Simulation summary

tetragonal BaRh$_2$Ge$_2$ (barium rhodium germanide) (space group I4/mmm), r2SCAN structure by r2SCAN+SOC => mean Fermi velocity 6.30 ×10⁵ m/s
hexagonal Zr-Al compound Zr$_4$Al$_3$ (space group P6/mmm), r2SCAN structure by LAK => mean Fermi velocity 5.67 ×10⁵ m/s